r2SCAN gives Al4Mg19Sr6 [F-43m, no. 216] a shear elastic modulus of 25 GPa and a Young's modulus of 59 GPa.
PBEsol gives Hf7B10N2 [P-6m2, no. 187] a shear elastic modulus of 226 GPa and a Young's modulus of 528 GPa.
r2SCAN+U predicts that AlFeO3 [R-3, no. 148] has a shear elastic modulus of 118 GPa and a Young's modulus of 303 GPa.
r2SCAN gives Ba3Tl2O4 [R-3m, no. 166] a shear elastic modulus of 14 GPa and a Young's modulus of 38 GPa.
r2SCAN+rVV10 gives Bi4Ni3Ca3 [I-43d, no. 220] a shear elastic modulus of 24 GPa and a Young's modulus of 63 GPa.
r2SCAN predicts that Hf3CTe [Cmcm] has a shear elastic modulus of 78 GPa and a Young's modulus of 198 GPa.
r2SCAN gives NbHfSi2N5 [R3m, no. 160] a shear elastic modulus of 95.2 GPa and a Young's modulus of 223 GPa.
When Dy2O3 (Ia-3) is measured, the shear modulus is 65 GPa (ceramic, 298 K, extrapolated to zero porosity) and the Young's modulus is 160 GPa (ceramic). r2SCAN gives Dy2O3 [P4_2/nmc, no. 137] a shear elastic modulus of 50 GPa and a Young's modulus of 134 GPa.
r2SCAN predicts that HfCd2O4 [P4_122, no. 91] has a shear elastic modulus of 41 GPa and a Young's modulus of 112 GPa.
r2SCAN predicts that Pd2Rh3Nb [P-3m1, no. 164] has a shear elastic modulus of 103 GPa and a Young's modulus of 269 GPa.
r2SCAN predicts that BiAl2Ti4 [Fmmm, no. 69] has a shear elastic modulus of 38 GPa and a Young's modulus of 97 GPa.
r2SCAN predicts that TiNi8Rh3Pt5Zn2Al13 [P1] has a shear elastic modulus of 48 GPa and a Young's modulus of 132 GPa.
r2SCAN gives Ga4Fe4B [P4/mcc, no. 124] a shear elastic modulus of 37 GPa and a Young's modulus of 97 GPa.
r2SCAN+rVV10 gives VK2SbS5 [Pnma, no. 62] a shear elastic modulus of 9 GPa and a Young's modulus of 22 GPa.
r2SCAN predicts that Cu2AuZn3 [Immm] has a shear elastic modulus of 34 GPa and a Young's modulus of 95 GPa.
r2SCAN gives ZnMgSe2 [P-4m2, no. 115] a shear elastic modulus of 22 GPa and a Young's modulus of 59 GPa.